Calculated properties

Within DLPNO-CCSD(T)/CBS//B3LYP-D4 plus ωB97M-V/SMD solvation, the aqueous cleavage of the Si-Si bond of SiHF2-SiH3 (a cluster model of silicon) by HF2⁻ (3 further explicit waters, etchant at 1 mol/L, associative path) (remark: this method missed its lab check; in ωB97M-V/SMD it lies below a neighboring minimum, so is no barrier from that side) is found to have a relative Gibbs energy of TS4 (2 H transfers, 25 °C, separated reactants taken as zero) of 24.0 kJ/mol. the aqueous cleavage of the Ge-O bond of Ge(OH)2F-OGe(OH)3 (a cluster model of GeO2) by water (3 further explicit waters, in pure water, associative path) was studied in PBE0-D3(BJ)/SMD//B3LYP-D4 (remark: this method missed its lab check), where its ΔG$_{TS4}$ relative to the sum of the isolated reactants (Ge-O scission, T = 25 °C) equals 16.7 kJ/mol and its free energy of the product complex with respect to the isolated reactants at 25 °C equals 2.4 kJ/mol. Within ωB97M-V/C-PCM//B3LYP-D4, aqueous-phase Si–N bond scission by F⁻/NH$_4$⁺ in the SiN_x model cluster SiF$_3$-N(SiH$_3$)$_2$ (extra explicit H2O: 3, etchant: 1 mol/L, preassociated, mechanism: associative) (remark: this method missed its lab check) is found to have a relative Gibbs energy of TS4 (2 H transfers, 25 °C, separated reactants taken as zero) of -2.1 kJ/mol, a ΔG(INT4) vs. separated reactants (adduct, 25 °C) of -35.4 kJ/mol, a free energy of TS5 (Si-N bond breaking) at 25 °C with respect to the separated reactants of -28.2 kJ/mol and a free energy of the product complex with respect to the isolated reactants at 25 °C of -51.1 kJ/mol. Si–N bond cleavage in the silicon nitride cluster model Si(NH$_2$)$_3$-NHSiH$_3$ by two HF molecules in aqueous solution (extra explicit H2O: 3, etchant: 1 mol/L, preassociated, mechanism: associative) was studied in ωB97M-V/C-PCM//B3LYP-D4 (remark: this method missed its lab check; in ωB97M-V/SMD it lies below a neighboring minimum, so is no barrier from that side), where its Gibbs free energy change at 25 °C from the separated reactants to transition state 4 (H-transfer step) equals -50.8 kJ/mol. Within ωB97M-V/SMD//B3LYP-D4, the HF-aided aqueous reaction of water with the SiO$_2$ model cluster SiF$_3$-OSiH$_3$ that breaks the Si–O bond (associative pathway, 3 additional explicit waters, etchant concentration 1 mol/L) (remark: this method missed its lab check) is found to have a ΔG$_{TS4}$ relative to the sum of the isolated reactants (Si-O scission, T = 25 °C) of 43.6 kJ/mol and a free energy of the product complex with respect to the isolated reactants at 25 °C of 26.8 kJ/mol. Within LC-ωPBE-D3(BJ)/SMD//B3LYP-D4, the Si–Si bond-breaking reaction between HF$_2$⁻ and SiH$_2$(OH)-Si(SiH$_3$)$_2$GeH$_3$, a cluster model for SiGe, in water (associative pathway, 3 additional explicit waters, etchant concentration 1 mol/L) (remark: this method missed its lab check) is found to have a Gibbs free energy change at 25 °C from the separated reactants to transition state 4 (H-transfer step) of 53.9 kJ/mol and a free energy of the product complex with respect to the isolated reactants at 25 °C of -74.7 kJ/mol. the aqueous cleavage of the Si-N bond of Si(CH3)(NH2)2-NHSiH3 (a cluster model of SiCN) by acid hydrolysis with H3O⁺ (3 further explicit waters, etchant at 1 mol/L, associative path) was studied in ωB97M-V/C-PCM//B3LYP-D4 (remark: this method missed its lab check), where its ΔG$_{TS4}$ relative to the sum of the isolated reactants (Si-N scission, T = 25 °C) equals -40.7 kJ/mol and its free energy of the product complex with respect to the isolated reactants at 25 °C equals -107.1 kJ/mol. Within ωB97M-V/SMD//B3LYP-D4, hydrolytic silicon–silicon bond rupture facilitated by ethane-1,2-diamine in a Si(SiH$_3$)F$_2$-SiH$_3$ cluster representing silicon in aqueous medium (associative pathway, 3 additional explicit waters, etchant concentration 1 mol/L) (remark: this method missed its lab check) is found to have a Gibbs free energy change at 25 °C from the separated reactants to transition state 4 (H-transfer step) of -7.4 kJ/mol and a free energy of the product complex with respect to the isolated reactants at 25 °C of -148.3 kJ/mol. Within ωB97M-V/SMD//B3LYP-D4, the aqueous cleavage of the Si-N bond of Si(NH2)2(OH)-NHSiH3 (a cluster model of silicon nitride) by two HF (3 further explicit waters, etchant at 1 mol/L, its parts already together, associative path) (remark: this method missed its lab check; in ωB97M-V/SMD it lies below a neighboring minimum, so is no barrier from that side) is found to have a Gibbs free energy change at 25 °C from the separated reactants to transition state 4 (H-transfer step) of -68.5 kJ/mol. the aqueous YCl$_2$(H$_2$O)-OY(OH)$_2$(H$_2$O) + H$_2$O$_2$ reaction (Y–O cleaved, etchant O–O bond preserved, Y$_2$O$_3$ cluster model) (3 extra explicit H2O, [etchant] = 1 M, incoming ligand coordinates to the metal first) was studied in LC-ωPBE-D3(BJ)/SMD//B3LYP-D4 (remark: this method missed its lab check; includes the metal's uptake of water; the metal may hold too few waters; forms with a further bridge, which can be much lower, were left out), where its ΔG$_{TS4}$ relative to the sum of the isolated reactants (Y-O scission, T = 25 °C) equals -48.7 kJ/mol and its free energy of the product complex with respect to the isolated reactants at 25 °C equals -59.3 kJ/mol. Within PBE0-D3(BJ)/SMD//B3LYP-D4, the nucleophilic cleavage by F⁻ of the Si–N bond in the Si(NH$_2$)$_2$F-NHSiH$_3$ cluster model of Si3N4 in aqueous media (associative pathway, 2 additional explicit waters, etchant concentration 1 mol/L) (remark: this method missed its lab check; in ωB97M-V/SMD it lies below a neighboring minimum, so is no barrier from that side) is found to have a Gibbs free energy change at 25 °C from the separated reactants to transition state 4 (H-transfer step) of 52.4 kJ/mol. Si-O bond cleavage in SiF$_3$-OB(OH)$_2$ (a borosilicate glass cluster model) by F⁻ in aqueous solution (associative pathway, 3 additional explicit waters, etchant concentration 1 mol/L) was studied in r²SCAN-D4/SMD//B3LYP-D4 (remark: this method missed its lab check), where its ΔG$_{TS4}$ relative to the sum of the isolated reactants (Si-O scission, T = 25 °C) equals -22.3 kJ/mol and its free energy of the product complex with respect to the isolated reactants at 25 °C equals -44.0 kJ/mol. the wet-etch step in which aqueous H2O2 breaks the Nb-O bond of the Nb2O5 cluster model NbO(OH)2-ONbO(OH)2 while keeping its own O-O bond (3 extra explicit H2O, [etchant] = 1 M, incoming ligand coordinates to the metal first) was studied in ωB97M-V/C-PCM//B3LYP-D4 (remark: this method missed its lab check; no saddle was found, so a constrained structure stands in for it; includes the metal's uptake of water; the metal may hold too few waters; forms with a further bridge, which can be much lower, were left out), where its ΔG$_{TS4}$ relative to the sum of the isolated reactants (Nb-O scission, T = 25 °C) equals -31.3 kJ/mol. the aqueous cleavage of the Zr-O bond of ZrF3-OZr(OH)3 (a cluster model of ZrO2) by H2O2 (keeping its O-O bond) (3 further explicit waters, etchant at 1 mol/L, a path on which the metal first binds the new group) was studied in ωB97M-V/C-PCM//B3LYP-D4 (remark: this method missed its lab check; includes the metal's uptake of water; the metal may hold too few waters; forms with a further bridge, which can be much lower, were left out), where its relative Gibbs energy of TS4 (2 H transfers, 25 °C, separated reactants taken as zero) equals -82.5 kJ/mol, its Gibbs energy of the fourth intermediate relative to the separated reactants (with the bond whole and a new group other than water on the metal, 25 °C) equals -80.9 kJ/mol, its free energy of TS5 (Zr-O bond breaking) at 25 °C with respect to the separated reactants equals -80.3 kJ/mol and its free energy of the product complex with respect to the isolated reactants at 25 °C equals -126.6 kJ/mol. Si-N hydrolysis in Si(NH$_2$)$_2$F-NHSiH$_3$ (SiN cluster model, aqueous, ethylenediamine-assisted) (associative pathway, 3 additional explicit waters, etchant concentration 1 mol/L) was studied in ωB97M-V/SMD//B3LYP-D4 (remark: this method missed its lab check; in ωB97M-V/SMD it lies below a neighboring minimum, so is no barrier from that side), where its ΔG$_{TS4}$ relative to the sum of the isolated reactants (Si-N scission, T = 25 °C) equals 15.3 kJ/mol. the Si–N bond-breaking reaction between H$_2$SO$_4$ and Si(NH$_2$)$_3$-N(SiH$_3$)$_2$ (silicon nitride in the cluster approximation) under aqueous conditions (extra explicit H2O: 3, etchant: 1 mol/L, preassociated, mechanism: associative) was studied in r²SCAN-D4/SMD//B3LYP-D4 (remark: this method missed its lab check), where its G(TS4) − G(separated reactants) for Si–O bond formation at 25 °C equals -55.5 kJ/mol, its ΔG(INT4) vs. separated reactants (adduct, 25 °C) equals -125.2 kJ/mol, its free energy of TS5 (2 H transfers) relative to isolated reactants at 25 °C equals -53.4 kJ/mol, its Gibbs energy change from the separated reactants to the fifth intermediate (adduct) at 25 °C equals -57.5 kJ/mol, its TS6 Gibbs energy vs. free reactants (Si-N bond rupture, 25 °C) equals -53.2 kJ/mol and its free energy of the product complex with respect to the isolated reactants at 25 °C equals -116.7 kJ/mol.